{"compound": "ordered CdS0.5Se0.5", "system": "two-dimensional crystal", "method": "DFT (PBE)", "remark": "doubtful", "ionization potential [eV]": 4.9}
{"compound": "Ti3CrN4", "space_group": "C2/m, no. 12", "method": "DFT (PBE)", "remark": "doubtful: it includes the strain energy of another functional's geometry", "energy of formation [eV per atom]": -1.6}
{"compound": "ScBN2", "space_group": "P-6m2, no. 187", "method": "rev-vdW-DF2", "volume [Å³ per atom]": 15}
{"compound": "AgGaOSe", "space_group": "R3m", "method": "DFT (LDA)", "density of states within about 0.2 eV of the Fermi level [states/eV per atom]": 0.239}
{"compound": "hcp lanthanum metal", "system": "uniaxially strained by +2.4% along [11-20]", "method": "BLYP", "density of states within about 0.2 eV of the Fermi level [states/eV per atom]": 2.292, "mean Fermi velocity [10⁵ m/s]": 2.910, "uniaxial stress, positive in tension [GPa]": 0.768}
{"compound": "Cd3In2SnO8", "space_group": "Cm, no. 8", "system": "(010) biaxial strain, ε = -0.8%", "method": "DFT (PBEsol)", "volume [Å³ per atom]": 14}
{"compound": "ordered Cd0.5Zn0.5S0.5Se0.5", "space_group": "P3m1, no. 156", "method": "PET-MAD-S 1.6 (machine-learned potential)", "volume [Å³ per atom]": 24}
{"compound": "PtAlPb", "space_group": "Imma, no. 74", "method": "DFT (LDA)", "density of states within about 0.2 eV of the Fermi level [states/eV per atom]": 0.251}